InGaZnO₄ (amorphous, quench rate = 270 K/ps), H atom (neighbours Zn at 1.62 Å (which has 3 O), Zn at 1.65 Å (2 O); nearest O at 2.71 and 2.84 Å) at an O vacancy holding two H (charge 0; as two H on metals; the missing O was bonded to 3 Zn; nearest metals Zn at 1.6 Å, Zn at 2.1 Å, Zn at 2.3 Å, Zn at 3.1 Å and In at 3.7 Å) / r2SCAN (remark: such values missed their lab check, which had only other elements; a learned potential made the glass) / ²H quadrupolar coupling constant (C_Q): 0.071 MHz / asymmetry parameter η of the electric field gradient tensor: 0.47